{"formula": "BePb2SSe2", "sg": "No. 164", "xc": "MS1", "calculated band gap Eg [eV]": 0.0}
{"formula": "Lu2O2Se", "sg": "No. 164", "case": "on the lattice of Y2O2Se", "xc": "sX-LDA", "calculated band gap Eg [eV]": 2.4}
{"formula": "Hg3Zn2Te5", "sg": "R3m", "xc": "HISS+SOC", "calculated band gap Eg [eV]": 0.5}
{"formula": "Mg2CdZn3Te6", "sg": "No. 156", "case": "+2.4% biaxial strain in the (0001) plane", "xc": "HSE06", "calculated band gap Eg [eV]": 1.9}